Calculated properties

We ran DFT-LDA on wurtzite ZnO ((0001) film at +3% biaxial strain) (remark: not checked against measurements) and found that its static dielectric constant perpendicular to c at fixed strain is 10.02 and its static k value along c at fixed strain is 10.90.
When calcium- and hafnium-codoped wurtzite AlN, with 8.33% and 8.33% of cation sites occupied, respectively ((0001) film, ε_xx = ε_yy = -2%, single SQS cell (Al40Ca4Hf4N48)) is calculated with DFT (r2SCAN) (remark: not checked against measurements), the static dielectric constant perpendicular to c at fixed strain is 8.51 and the static k value along c at fixed strain is 10.50.